* In1 Mg2 O6 Sb1 (space group R3, #146): PBEsol (remark: without LO-TO splitting) top zone-centre optical mode 678 cm^-1
* Fe5CoNi (space group R3m): MACE-MPA-0 (machine-learned potential) (remark: without LO-TO splitting) top zone-centre optical mode 217 cm^-1
* Pt1 Zr3 (space group Cmcm, #63): PBEsol (remark: without LO-TO splitting) top zone-centre optical mode 221 cm^-1
* BaPb2Te3 (space group P-3m1): vdW-DF2 (remark: without LO-TO splitting) top zone-centre optical mode 115 cm^-1
* H4 Ni1 Tl2 (space group I4/mmm, #139): PET-OMat-S (machine-learned potential) (remark: without LO-TO splitting) top zone-centre optical mode 1808 cm^-1
* ordered Ba0.5Sr0.5Tl2Se2 (space group P2/m, #10): rVV10 (remark: without LO-TO splitting) top zone-centre optical mode 142 cm^-1
* Al2 N1 O1 Sc1 Si1 (space group R-3m, #166): MACE-MPA-0 (machine-learned potential) (remark: doubtful: it relaxed to a cell whose proportions differ from the given one's by over 8%; without LO-TO splitting) top zone-centre optical mode 654 cm^-1
* As1 B3 In1 Sb3 (space group Pmm2, #25): PET-MAD-S 1.6 (machine-learned potential) (remark: without LO-TO splitting) top zone-centre optical mode 667 cm^-1
* Cu1 Sb1 Sn1 (space group F-43m, #216): LDA (remark: without LO-TO splitting) top zone-centre optical mode 115 cm^-1
* Au2 Hg1 S2 Se2 Si1 (space group Fmm2, #42): PBEsol (remark: without LO-TO splitting) top zone-centre optical mode 453 cm^-1
* Ag5 Sc2 (space group I4/mmm, #139): MACE-MPA-0 (machine-learned potential) (remark: without LO-TO splitting) top zone-centre optical mode 185 cm^-1
* Al3 Cd2 Mg1 Sc6 (space group C2/m, #12): PBEsol (remark: without LO-TO splitting) top zone-centre optical mode 318 cm^-1
* C10H12N2O8S2 (space group P-1, #2), at 1 GPa: rVV10 (remark: without LO-TO splitting) top zone-centre optical mode 3193 cm^-1
* arsenous chloride (AsCl3) (space group R-3, #148), at 6 GPa: PET-MAD-S 1.6+D3(BJ) (machine-learned potential) (remark: without LO-TO splitting) top zone-centre optical mode 386 cm^-1
* Al1 Pd7 (space group P-1, #2): PBEsol (remark: without LO-TO splitting) top zone-centre optical mode 245 cm^-1
* Co2 Ga1 Ge1 (space group Fm-3m, #225): PET-OMat-S (machine-learned potential) (remark: without LO-TO splitting) top zone-centre optical mode 206 cm^-1